Simulation summary

HgS (Pm-3m), using the PbS cell parameters by LDA => N(E) within ~0.2 eV of EF 1.206 states/eV per atom, mean magnitude of the group velocity on the Fermi surface 3.842 10⁵ m/s
Fe6GaTl (P4/mmm), (001) in-plane biaxial strain of +1.5%, no out-of-plane cell relaxation by PBEsol => N(E) within ~0.2 eV of EF 0.465 states/eV per atom, DOS spin polarization near EF -52.34 %, maximum local spin moment 2.473 Bohr magnetons, magneto-crystalline anisotropy energy per atom (positive values indicate an easy axis) 0.054 meV atom⁻¹, Ku 0.671 MJ/m³, orbital magnetic moment of the most magnetic element 0.067 Bohr magnetons
EuCo4As3 (P4/mmm) by MS-PBEl => N(E) within ~0.2 eV of EF 0.550 states/eV per atom, DOS spin polarization near EF 25.45 %, maximum local spin moment 6.541 Bohr magnetons
Sr2Zn3Al5 (P-4m2) by PBEsol (remark: doubtful) => N(E) within ~0.2 eV of EF 0.346 states/eV per atom
PtCu3 (Pm-3m), -1% biaxial strain in the (110) plane by LDA => N(E) within ~0.2 eV of EF 0.458 states/eV per atom
VRhCoNi (Pmmm) by PBEsol => N(E) within ~0.2 eV of EF 0.625 states/eV per atom, mean magnitude of the group velocity on the Fermi surface 2.856 10⁵ m/s, DOS spin polarization near EF -37.74 %, maximum local spin moment 0.703 Bohr magnetons, magneto-crystalline anisotropy energy per atom (positive values indicate an easy axis) 0.007 meV atom⁻¹, Ku 0.092 MJ/m³
W2Nb3Ni (Pmmm), using the W2Mo3Ni cell parameters by PBEsol => N(E) within ~0.2 eV of EF 0.867 states/eV per atom
Sn2Te2Se (Cmc21), uniaxially strained by -0.75% along [100] by PBEsol => N(E) within ~0.2 eV of EF 0.504 states/eV per atom, strain energy per atom 0.089 meV atom⁻¹, stress along the uniaxial loading direction (positive for tension) -0.188 GPa